Formula  Space group  Functional  Pugh's ratio B/G  Compressional wave velocity [km s⁻¹]  Shear wave velocity [km s⁻¹]  Debye-averaged speed of sound [km s⁻¹]  Debye temperature [K]  Minimum lattice thermal conductivity κ_min [W/m·K]
monoclinic BaTi2P4O14  C2/c  r2SCAN+U  1.37  5.84  3.55  3.92  496  1.3